| formula | symmetry | theory | shear modulus [GPa] | Young's modulus [GPa] |
|---|---|---|---|---|
| Hf3Co2Cu2Sb4 | P-4m2, #115 | r²SCAN | 67 | 169 |